DFT results

At the HSE06 hybrid DFT level, the (010) facet of BaZn2Al5 in #71 (11.0 Å thick layer) (remark: doubtful: it includes the strain energy of another functional's geometry) shows a surface energy γ of 0.88 J/m2.

According to BEEF-vdW, the (100) facet of Ca2BiF in #14 (8.8 Å thick layer) has an ionisation energy of 3.31 eV.